DFT results

* InAlP₂ (P-4m2) with Ge replacing 6.25% of the P atoms, i.e. 1.4×10²¹ Ge atoms per cm³, ordered alloy, neutral dopants in a periodic supercell, undoped r2SCAN lattice parameters, without SOC: HSE06 on r²SCAN geometries (remark: not checked against measurements; unreliable, as the coarse k-mesh may polarize the carriers falsely; its carriers are neither clearly free nor bound) exchange splitting of the conduction band minimum (minority minus majority spin) 0.023 eV